With DFT-HSE06, we obtain for the (10$\bar{1}$0) face of Zr$_3$CoAl$_3$Sn$_2$ (P$\bar{6}$2m, No. 189) (18.1-Å-thick slab) a theoretical band-gap energy of 0.00 eV.

With vdW-DF-cx, we obtain for MoReS2Te2 (Imm2) a theoretical band-gap energy of 0.00 eV.

With GW (G0W0@PBEsol), we obtain for the (100) surface of Ag2GeS2Se (Cmc21) (5.9 Å film) a theoretical band-gap energy of 3.10 eV.

Calculations on TaNb6 (I4/mmm) with DFT-HSE06 yield a theoretical band-gap energy of 0.00 eV.

Calculations on the (100) face of K$_2$MgGeS$_4$ (I$\bar{4}$2m, No. 121) (11.4-Å-thick slab) with DFT-PBEsol yield a theoretical band-gap energy of 2.86 eV.

With DFT-HSE06, we obtain for BaPt$_2$Zn$_4$ (P4$_2$/mnm, No. 136) a theoretical band-gap energy of 0.00 eV.

Calculations on the (110) surface of Hf6N5 (C2/m) (9.1 Å film) with SOGGA yield a theoretical band-gap energy of 0.00 eV.

Calculations on HfIr5Al4 (P4/mmm) with BEEF-vdW yield a theoretical band-gap energy of 0.00 eV.

With DFT-HSE06, we obtain for the (010) face of AgHgSI (P2$_1$2$_1$2$_1$, No. 19) (11.3-Å-thick slab) a theoretical band-gap energy of 2.76 eV.

With DFT-HSE06, we obtain for the (11$\bar{2}$0) face of Y$_2$TeS (R3m, No. 160) (9.9-Å-thick slab) a theoretical band-gap energy of 0.00 eV.

With DFT-HSE06, we obtain for K$_6$AsBi (P$\bar{6}$m2, No. 187) a theoretical band-gap energy of 0.53 eV.

With DFT-HSE06, we obtain for the (010) face of Y$_3$FeAg (P2$_1$/m, No. 11) (5.7-Å-thick slab) a theoretical band-gap energy of 0.00 eV.